Simulation summary

With r2SCAN+rVV10 with HSE06 band edges, we obtain for F on Se's site in Tl3VSe4 in I-43m (in the growth that favours it most) an E_form at the VBM (q = +1) of -0.62 eV, an E_form at the VBM (q = 0) of 0.85 eV and an E_form at the VBM (q = -1) of 2.43 eV.